First-principles data

BaInO [Pmma] by r2SCAN -> magnetization M 0.00 μB/atom
CaP₂SrZn [Cmc2₁] by HSE06 -> calculated VBM–CBM gap 1.23 eV
MgNb5Sb2 [P-4m2] by r2SCAN+rVV10 -> ΔH_f -0.18 eV atom⁻¹
LiO₃Sc₂ [P3̄m1], spin-orbit: if heavy by anisotropic Eliashberg theory in r2SCAN -> anisotropic Eliashberg Tc with the r2SCAN functional (incl. SOC correction, if any) 18.9 K
Ba₂Hf₃O₈ [C2/m] by r2SCAN -> volume per atom 16.4 Å^3/atom
Ag₂F₄Li₃ [P3m1], (101̄0) face, alternative termination by r2SCAN -> surface energy 0.61 J/m^2
AlZr₃ [Pm3̄n] by PBEsol -> ΔH_f -0.26 eV atom⁻¹
Sc2O3 [R-3c], (0001) surface by r2SCAN -> surface energy 1.72 J/m^2
CaVO2 [R-3m] by r2SCAN -> density ρ 4.46 g/cm³, energy relative to the most stable decomposition products 36 meV per atom, cohesive energy 5.83 eV atom⁻¹
Ir₂P₁₀Pt₃ [P2₁/c] by HSEsol -> ΔH_f -0.91 eV atom⁻¹
BiScTe₃ [R3m] by Boltzmann equation in r2SCAN+rVV10 -> relative coherence contribution to the lattice thermal conductivity at 300 K (BTE, r2SCAN) 2.16 %, smallest eigenvalue of the κ_L tensor at 300 K (r2SCAN-BTE) 0.98 W m-1 K-1, mean relative spectral width of the phonon modes at 300 K from Boltzmann transport theory at the r²SCAN level 1.79 %, average lattice thermal conductivity at 300 K (r2SCAN+rVV10) 2.3 W m-1 K-1
Ag₂GeO₃ [P1̄] by r2SCAN -> ΔH_f -0.94 eV atom⁻¹
CsCrVO3F3 [Pnma], temperature: 300 by HSE06 -> proportion of heat-carrying phonon scattering due to 4-phonon interactions at 300 K (Peierls-Boltzmann equation, HSE06 hybrid functional) 10.8 %, phonon mean-free-path at a normalised accumulated thermal conductivity of 0.5 at 300 K (Peierls–Boltzmann equation, HSE06) 2.8 nm
MgMoO₄ [P2₁/c] by r2SCAN+U -> density ρ 3.17 g/cm³, energy relative to the most stable decomposition products 64 meV per atom
Cu₃S₃SeV [Cmc2₁] by r2SCAN+rVV10 -> shear modulus 28 GPa, Young's modulus 70 GPa
AcAl₂LaO₆ [P4/mmm], (101) face by r2SCAN -> surface energy 1.60 J/m^2
Ba2FeO4 [I4/mmm] by r2SCAN -> density ρ 6.28 g/cm³, energy relative to the most stable decomposition products 15 meV per atom, cohesive energy 5.31 eV atom⁻¹, total density of states (TDOS) at E_F 0.11 per eV per atom
PtBe4Al [P-6m2] by r2SCAN -> r2SCAN electron-phonon resistivity at 300 K in the lowest-resistivity direction 63.76 micro-ohm cm
B₂CoSc [Pnma] by r2SCAN -> magnetization M 0.00 μB/atom
B₂Ir₂La [Fddd], (111) face by r2SCAN -> surface energy 1.44 J/m^2
As₂FeLiSr [Cccm] by r2SCAN -> density ρ 4.78 g/cm³, cohesive energy 3.59 eV atom⁻¹, total density of states (TDOS) at E_F 0.023 per eV per atom
O₈Sc₇Y [Fm3̄m] by r2SCAN -> ΔH_f -3.08 eV atom⁻¹
ZrGeTe [P4/nmm] by r2SCAN -> magnetization M 0.00 μB/atom
Tm3Mg11 [Immm], (123) surface by r2SCAN -> workfunction 3.65 eV